DFT results

crystal, system, method, remark, O-O bond length [Å], "highest harmonic wavenumber of the defect's atoms, with the host held [cm-1]", mean Bader charge of that O [e]
oxygen interstitial defect in amorphous In-Ga-Zn oxide of metal composition In:Ga:Zn = 1:3:2, "charge 0, as a peroxide ion, with O bonded to Zn at 2.06 Å, In at 2.16 Å, Zn at 2.17 Å, and O bonded to Zn at 1.94 Å, Zn at 1.99 Å", DFT (r2SCAN), a learned potential made the glass, 1.505, 869, -0.71